Calculations on Li2MgGe (space group Pmmn) with r2SCAN meta-GGA yield a net magnetic moment μ of 0.0 Bohr magnetons per atom.
Calculations on Mg3Ge2H6Cl8 (space group P-3) with r²SCAN+rVV10 yield a net magnetic moment μ of 0.0 Bohr magnetons per atom.
With r2SCAN meta-GGA, we obtain for Mg2Au4ZnPb (space group #194) a net magnetic moment μ of 0.0 Bohr magnetons per atom.
With optB86b-vdW, we obtain for Li3InBr6 (space group #12) a net magnetic moment μ of 0.0 Bohr magnetons per atom.
Calculations on Ag2BaSnS4 (space group I222) with HSE06 hybrid DFT yield a net magnetic moment μ of 0.0 Bohr magnetons per atom.
With DFT (PBE), we obtain for η2-CuAl (space group C2/m) a net magnetic moment μ of 0.0 Bohr magnetons per atom.
With r²SCAN+rVV10, we obtain for MnI2·2H2O (space group #44) a net magnetic moment μ of 0.0 Bohr magnetons per atom.
Calculations on BaSnWN4 (space group #82) with HSE06 hybrid DFT yield a net magnetic moment μ of 0.0 Bohr magnetons per atom.